DFT results

NiAs-type MgTe [P63/mmc], +1.5% biaxial strain in the (11-20) plane | AM05 (remark: without LO-TO splitting) | ω_max(Γ): 297 cm^-1
HfCu2Al [P63/mmc] | DFT (PBEsol) | bulk modulus K: 147 GPa
SrSnHgO2Br2 [Cm] | PBEsol+D3(BJ) | electron effective mass m*: 0.75 m0
HgZn2SeTe2 [Cm] | Stillinger-Weber (force field) (remark: without LO-TO splitting) | ω_max(Γ): 306 cm^-1